Simulation summary

Compound, Symmetry, System, Functional, ⁶⁹Ga quadrupolar coupling constant C_Q [MHz], N↑ − N↓ in the atom's Voronoi cell [electrons]
wurtzite GaN, "P6_3mc, #186", "Mn–Mg complex (Mn_Ga–Mg_Ga), charge +1, spin 1, about Cs symmetry, nucleus: Ga with 4 N at 1.89 to 2.06 Å, 3.24 Å from the atom with the most spin, mean of 2 alike", PBEsol on HSE06 geometries, 29.4, 0.009